{"compound": "Sr4Pt2Cu6PbAs7", "space_group": "C2", "system": "dopants close together", "method": "DFT (r2SCAN)", "d_min(Pb–Pb) [Å]": 3.154}
{"compound": "Mg5PbGe6O18", "space_group": "C2/c", "system": "two solute atoms far from each other", "method": "hybrid DFT (HSE06)", "d_min(Pb–Pb) [Å]": 5.809}
{"compound": "Mg5PbNb2Ir8", "space_group": "P4/mmm", "system": "two solute atoms far from each other", "method": "DFT (r2SCAN)", "d_min(Pb–Pb) [Å]": 6.284}
{"compound": "Ti11PbAu4", "space_group": "Cc", "system": "middle pair", "method": "DFT (r2SCAN)", "d_min(Pb–Pb) [Å]": 4.824}
{"compound": "Ag2In9Pb", "space_group": "P1", "system": "middle dopant–dopant configuration", "method": "DFT (r2SCAN)", "d_min(Pb–Pb) [Å]": 3.835}